rev-vdW-DF2 run on amorphous SiO₂ with 4.1 OH/nm², band of the Si-O stretch of OH bonded to Si (one mode per cell) at the reacting site after the step O-H* + SiPh(OMe)3 → O-SiPh(OMe)2* + MeOH, 1.5 nm² per periodic cell (remark: such values missed their lab check in r2SCAN+rVV10; one small patch, and a learned potential made the glass; the product may have lower forms) finished: harmonic normal-mode frequency = 938 1/cm
r2SCAN+rVV10 run on pristine Ge(100) in the p(2×2) asymmetric-dimer structure, band of the C-C stretch of CH3 bonded to C (mixed with the N-C stretch of CH2 bonded to C and N; the 3rd highest in wavenumber of 3 such; one mode per cell) at the reacting site after the step Hf(NEtMe)4 → Hf(NEtMe)3* + NEtMe*, 1.3 nm² per periodic cell (remark: the product may have lower forms) finished: harmonic normal-mode frequency = 882 1/cm, harmonic band position after H → D exchange = 731 1/cm
r2SCAN+rVV10 run on β-Si₃N₄(0001) with 6.0 NH₂/nm² and 6.0 NH/nm², band of the N-H stretch of hydrogen-bonded NH bonded to two Si (the lower in wavenumber of 2 such; one mode per cell) at the reacting site before the step N-H* + N-Hf(NH2)3* → (N)2Hf(NH2)2* + NH3 (earlier: HfCl4 binds at N-H and loses Cl as HCl, then NH3 replaces the grafted group's Cl with NH2, releasing HCl (three times)), 1.5 nm² per periodic cell (remark: such values missed their lab check in r2SCAN+rVV10) finished: harmonic normal-mode frequency = 3126 1/cm, harmonic band position after H → D exchange = 2288 1/cm
rev-vdW-DF2 run on fully OH-passivated Si(111) (one group on each first-layer atom), band of the Si-O stretch of OH bonded to Si (5 modes per cell) at the reacting site before the step O-H* + SiMe3(NMe2) → O-SiMe3* + HNMe2, 1.2 nm² per periodic cell (remark: an idealized termination) finished: harmonic vibrational frequency (intensity-weighted average) = 798 1/cm